Simulation summary

At the r2SCAN+rVV10 level, the reaction Y-O + NH3 → Y-NH2 + H-O of one molecule with one Y-O bond in amorphous Y2Si2O7 (at one 2.37 Å bond picked as typical, with the attacked Y bonded to 7 O, and the leaving O to 1 Si and 2 Y at angles of 87° and 129° to the bond, at the transition state) (remark: a learned potential made the glass; other bonds change too; the attacked bond doesn't fully break) shows an Y(attacked)–O(leaving) distance of 2.68 angstrom, a distance of the molecule's nitrogen atom from the attacked yttrium atom of 2.35 angstrom, a distance between the N of the molecule and the transferred H of 1.73 angstrom and an internuclear distance r from the migrating H to the leaving-group O of 1.01 angstrom.